{"formula": "Ga3P2As", "sg": "I-4m2", "case": "(100) surface, 5.8 Å film", "xc": "SevenNet-l3i5 (machine-learned potential)", "surface energy [J/m²]": 0.7}
{"formula": "NaCO2(001) surface", "sg": "P21/c", "case": "film thickness 15.6 Å", "xc": "DFT (PBEsol)", "surface energy [J/m²]": 1.8}
{"formula": "C40 TaSi2", "sg": "P6422", "case": "(0001) surface, 8.8 Å film", "xc": "DFT (PBE)", "surface energy [J/m²]": 2.3}
{"formula": "tantalum tungsten germanide TaWGe4", "sg": "Cmmm", "case": "(100) slab, film thickness 7.1 Å", "xc": "DFT (PBEsol)", "surface energy [J/m²]": 2.0}